With r²SCAN+rVV10, we obtain for a CaCd2Sb2(0001)/gallium arsenide (111)B junction a work of separation of 1.11 J m-2, a minimum atom–atom distance between film and substrate of 2.63 Å and an interfacial dipole of -0.808 eV.

With r²SCAN+rVV10 with HSE06 band edges, we obtain for ZrSeS on WS2 (remark: this method failed a lab check: barrier for holes) a valence band step from ZrSeS to WS2 of 0.358 eV.